We ran DFT (PBE) on InGaAlP3 (Imm2) (remark: doubtful) and found that its CBM effective mass is 0.17 m₀.
We ran DFT (PBEsol) on Ba$_3$ZrTi$_2$O$_9$ (P4mm) (under uniaxial strain of +2.4% in the [100] direction, other dimensions fixed) and found that its energy difference ΔE with respect to the unstrained lattice is 6.298 meV per atom and its uniaxial stress (+ tensile, − compressive) is 6.535 GPa.
When Ba$_2$SnTiO$_6$ (Fm$\bar{3}$m) is calculated with rigid-ion Morse (force field) (remark: without LO-TO splitting), the highest Γ-point phonon frequency is 797 cm^-1.
When Lu4PN3 (Pm-3m) is calculated with PET-MAD-S 1.6 (machine-learned potential), the B$_0$ is 141 GPa.